DFT results

monoclinic Al3B3Ga2N8 in Pm by GGA-PBEsol -> conduction-band effective mass 0.44 m₀
GaAlSb2 in Cm by GGA-PBEsol -> conduction-band effective mass 0.05 m₀
hexagonal boron nitride in P-6m2 by GGA-PBEsol -> conduction-band effective mass 0.84 m₀
monoclinic PtS4Sn in P2/m by r²SCAN+rVV10 -> conduction-band effective mass 0.48 m₀